Calculated properties

Crystal; Space group; Theory; E_f [eV/atom]
Cr6IrRh; Pm-3; PET-OMat-S (machine-learned potential); 0.0